First-principles data

Within DFT-r2SCAN, La2YCu3O6 [C2/m, #12] (ε_biax = +1.5% in the (001) plane) (remark: doubtful) is found to have a conduction-band effective mass of 0.72 m_e.

C5H5ClIN [P21/m, #11] (uniaxial ε_[001] = -2.25%, ε⊥ = 0) was studied in r²SCAN+D3(BJ) (remark: doubtful), where its conduction-band effective mass equals 2.54 m_e.

Pb3MgSe4 [R-3m] (+1.5% uniaxial strain along [1-100]) was studied in DFT-r2SCAN, where its conduction-band effective mass equals 0.25 m_e.

C10H12O8 [P-1, #2] (P = 6 GPa) was studied in r²SCAN+D3(BJ), where its conduction-band effective mass equals 3.61 m_e.

HP1-silicon disulfide (under uniaxial strain of -1.2% in the [001] direction) was studied in BEEF-vdW (remark: doubtful), where its conduction-band effective mass equals 0.92 m_e.

Within optB88-vdW, C7H6N4Te [P-1, #2] is found to have a conduction-band effective mass of 4.06 m_e.

Ba2ScNbO6 [Amm2, #38] (ε_biax = -3% in the (010) plane) was studied in DFT-PBEsol (remark: doubtful), where its conduction-band effective mass equals 0.85 m_e.

Within r²SCAN+D3(BJ), C6H14N2 [P21/c, #14] (ε_biax = +0.75% in the (001) plane) is found to have a conduction-band effective mass of 1.27 m_e.

Al4SiO8 [C2/m, #12] (-3.6% biaxial strain in (001), no Poisson relaxation) was studied in DFT-PBEsol, where its conduction-band effective mass equals 0.43 m_e.

Within DFT-r2SCAN, N-niobium pentoxide (ε_biax = +1% in the (001) plane) is found to have a conduction-band effective mass of 0.73 m_e. In experiments on Nb2O5 (α), the electron mass is 4 m_e (oxygen-deficient, n-type, Seebeck effect).

SrCuSeF [P4/nmm] was studied in DFT-HSE06, where its conduction-band effective mass equals 0.28 m_e.

Within DFT-PBEsol, AgAuSrO2 [C2/c, #15] is found to have a conduction-band effective mass of 1.03 m_e.

BiSbO4 (bismuth antimonate) [Cmc21, #36] was studied in DFT-PBEsol, where its conduction-band effective mass equals 1.37 m_e.

Within TPSS, BaPtO3 (barium platinate) [P63/mmc, #194] (constrained to the BaNiO3 lattice) (remark: doubtful: the gap is so narrow that the bands may be inverted) is found to have a conduction-band effective mass of 0.91 m_e.

C16H28N2O2Hg [C2, #5] was studied in r²SCAN+D3(BJ) (remark: doubtful), where its conduction-band effective mass equals 5.68 m_e.

SeO2Cl2 [Fdd2, #43] was studied in HSE06+D3 (remark: doubtful: it relaxed to a cell whose proportions differ from the given one's by over 8%), where its conduction-band effective mass equals 0.78 m_e.